## ZnCaBa (P4/nmm), (110) face, 10.9 Å film
PBEsol results
surface energy: 0.49 J/m2

## Nb₄InC₂Bi (P-6m2), (11-20) face, 8.1 Å film
LDA results
density of states within about 0.2 eV of the Fermi energy: 0.667 states/eV per atom

## GaNiY (Pnma)
mTASK results
density of states within about 0.4 eV of the Fermi energy: 0.573 states/eV per atom

## ordered GaAs₀.₅Sb₀.₅ (P2₁), (100) face, 7.6 Å film
PBEsol results
density of states within about 0.2 eV of the Fermi energy: 0.277 states/eV per atom

## TiCoSi (P4/nmm), neutral Ti-on-Si antisite, 24-atom cell
LDA results
density of states within about 0.4 eV of the Fermi energy: 0.796 states/eV per atom

## Li3Hg2In3S8 (P-4)
r2SCAN results
hole effective mass (harmonic mean over directions): 0.577 m_e
arithmetic mean of the Voigt and Reuss shear moduli: 16.59 GPa
aggregate Young's modulus Y (VRH): 44.23 GPa
C11: 55.02 GPa
C12: 35.87 GPa
C13: 39.37 GPa

## AgAlS2 (P3m1), Te substituting for Al, 11.1% Te
PBEsol results
a-axis lattice constant: 3.558 angstrom
c: 6.723 angstrom
⟨d_NN⟩ (dopant site, 6-fold coordination): 2.679 angstrom
change in cell volume per atom: 3.093 %

## Zn₃CdSe₂Te₂ (P3m1), Hg substitutional on Cd, 1 in 4
SevenNet-0 (machine-learned potential) results
substitution energy E_sub: 0.69 eV